Simulation summary

We ran r²SCAN with HSE06's shift on Al2O3-MgO-SiO2 glass (33.3 mol% Al2O3 and 28 mol% SiO2, balance MgO) (remark: a learned potential made the glass) and found that its calculated band gap energy by the Tauc method is 5.516 eV and its index of refraction (n) for 633 nm light is 1.627.